First-principles data

PET-OMat-S (machine-learned potential) gives CoCu4 in R-3m, rhombohedral a bulk modulus K of 151 GPa.